First-principles data

Formula; Symmetry; System; Functional; Remark; Result
KBaTeF; P4/nmm; -; PET-MAD-S 1.6+D3(BJ) (machine-learned potential); -; volume per atom 30.2 A^3/atom
VSnNbS6; Cm; -; rev-vdW-DF2; -; "DOS within ~0.2 eV of E_F 0.410 states/eV per atom; spin polarization around the Fermi energy 41.58 %; maximum atom-resolved spin moment 0.603 μB"
VNiSb; Pnma; cell parameters taken from VNiAs; PBEsol+DMFT; -; "largest screened d-shell local moment in the paramagnetic phase 0.507 μB; max. instantaneous d moment 2.000 μB; m*/m_band 1.498"
ordered VNbS2.5Se1.5; Pm; ↑↓↑↓ spin stacking of (001) planes; rev-vdW-DF2; -; "DOS within ~0.4 eV of E_F 0.598 states/eV per atom; spin polarization around the Fermi energy 2.39 %; maximum atom-resolved spin moment 0.801 μB; energy relative to the ferromagnetically initialized configuration 0.13 meV per V atom"
pyrite-type SiN2; -; -1.2% equibiaxial strain in (001); SCAN+rVV10; -; theoretical electronic band gap 5.85 eV
Mg2ZrCrN4; P2/m; -; DFT (PBEsol); -; net spin moment 0.25 μ_B/atom
Sn2Sb2Te3S2; Cm; -4.5% equibiaxial strain in (100); DFT (r2SCAN); -; "unit cell dimension a 13.75 angstrom; lattice constant b 5.742 angstrom; c-axis length 9.213 angstrom; calculated density 5.820 g/cm³; average nearest-neighbor distance 2.747 angstrom; shortest bond length from Sn to its first coordination sphere 2.579 angstrom"
Cd2SiGeP3Bi; P1; -; PBEsol+D3(BJ); -; conduction-band effective mass 0.06 m0
GaB3N3As; P3m1; -; vdW-DF-cx; -; volume per atom 9.3 A^3/atom
BaBi4O6Br2; I4/mmm; -; r2SCAN+D3(BJ); -; ΔH_f -1.56 eV/atom
ordered Ga0.75Al0.25P0.25As0.75; Pmm2; +1.5% [100] uniaxial strain; hybrid DFT (HSE06); -; theoretical electronic band gap 1.85 eV
Ga2AlTe4; Aem2; -; PET-OMat-S (machine-learned potential); -; "isotropic aggregate V_S 1.446 km s⁻¹; Θ_D (elastic) 149.2 K"
B3 BeSe; -; -; TASK; -; conduction-band effective mass 0.34 m0
LaZnAl2Sn; I4mm; -; DFT (r2SCAN); -; "calculated density 5.691 g/cm³; average nearest-neighbor distance 2.726 angstrom; unit cell dimension a 4.396 angstrom; c-axis length 11.38 angstrom; ⟨d_NN⟩ (Sn site, 5-fold coordination) 2.785 angstrom"
CdInN; P4/nmm; -; rev-vdW-DF2; -; ΔH_f 0.42 eV/atom
ordered CaGe2Se1.5S1.5; P2/m; -; SevenNet-l3i5 (machine-learned potential); without LO-TO splitting; highest Γ-point phonon frequency 234 cm^-1
Ba2ZrS2Te2; I4/mmm; -; LAK; doubtful: it includes the strain energy of another functional's geometry; ΔH_f -1.95 eV/atom
Cs2SF2Br4; I4/mmm; -; PET-MAD-S 1.6 (machine-learned potential); without LO-TO splitting; highest Γ-point phonon frequency 431 cm^-1
NiSn4; P3121; on the lattice of IrSn4; optB88-vdW; -; DOS within ~0.4 eV of E_F 0.450 states/eV per atom
KLaTi2O6; P4/mmm; -; DFT (r2SCAN); -; bulk modulus B_0 193 GPa
CdGa4Sb4Se; R3m; -; PET-MAD-S 1.6 (machine-learned potential); -; volume per atom 28.9 A^3/atom
ordered Mg0.4Hg0.6Te; I-4m2; -0.8% equibiaxial strain in (001); hybrid DFT (HSE06); -; volume per atom 34.5 A^3/atom
C4H12Cl2PtS2; P21/c; pressurized to 1.5 GPa; rVV10; doubtful; conduction-band effective mass 1.38 m0
Mg2Sc6O; Fm-3m; -; BEEF-vdW; -; "DOS within ~0.2 eV of E_F 1.069 states/eV per atom; Hill shear modulus 41.34 GPa; Young's modulus (Voigt–Reuss–Hill average) 101.6 GPa; c11 97.80 GPa; c12 44.63 GPa; c44 55.57 GPa"